DFT results

At the HSE06 on r²SCAN geometries level, an O atom (bonded to 4 In; 3.05 Å from the defect) at interstitial H (charge -1; as a hydroxyl; nearest metals In at 2.6 Å, In at 2.6 Å, In at 2.8 Å, In at 2.9 Å and In at 3.0 Å) in amorphous In2O3 (remark: such values missed their lab check; a learned potential made the glass; it may ionize in a larger cell; metals trap two of the electrons, and in HSE06 such forms are almost never as stable as charge +1; includes a lasting rearrangement of the glass) shows an oxygen-17 quadrupolar coupling C_Q of -1.14 MHz.
According to CCSD(T) with measured sublimation enthalpies and rev-vdW-DF2's formation energy of the solid, the reaction Ti(N(CH3)2)2Cl2(g) + 2 SiH3CH3(g) → TiSi2(s) + 2 CH3NCH2(g) + 2 H2(g) + 2 CH4(g) + 2 HCl(g) has a ΔH(298 K) of reaction of 2.99 eV.
At the HSE06-D3(BJ)//r²SCAN+rVV10 with a ωB97M-V cluster correction level, the etch step (*O)3SiF + ClF3(g) → (*O)2SiF2 + *OClF2 (ClF3 breaking the Si-O back bond) on F/α-cristobalite SiO<sub>2</sub>(101) at a coverage of 4.9 nm⁻² (cell area 1.63 nm²) (remark: not checked against measurements) shows a ΔE<sub>ads</sub> prior to reaction (< 0 when bound) of -0.23 eV.
At the transition-state theory on HSE06-D3(BJ)//r²SCAN+rVV10 level, the reaction SiH4(g) → SiH3* + H* (dissociative adsorption) at two bonded surface atoms (bare Ge and bare Ge) on H-covered Si(110) surface, apart from the reacting sites (1.25 nm² supercell) (remark: r2SCAN+rVV10 missed its lab check on barriers) shows a log10 of the number of barrier crossings per second per free site from the gas at 1 Torr, 400 °C of 0.0, a log10 of the number of barrier crossings per second per free site from the gas at 1 Torr, 600 °C of 0.7, a log10 of the number of barrier crossings per second per free site from the gas at 1 Torr, 800 °C of 1.2, a log10 of the number of barrier crossings per second per free site from the gas at 1 Torr, 1000 °C of 1.5, a log₁₀ of the first-order rate constant for reaction from the adsorbed state, in s⁻¹, at 400 °C of 6.2 and a log₁₀ of the first-order rate constant for reaction from the adsorbed state, in s⁻¹, at 600 °C of 7.5.